Calculated properties

| crystal | space group | system | theory | RPBE molecular adsorption energy of CO [eV] |
|---|---|---|---|---|
| Li3Ag2 | P4/mmm | (001) slab | RPBE | -0.85 |
| Sc2Hf3N4 | C2/m | (010) slab | RPBE | -3.12 |
| HfTi4N4 | I4/m | (001) slab | RPBE | -2.33 |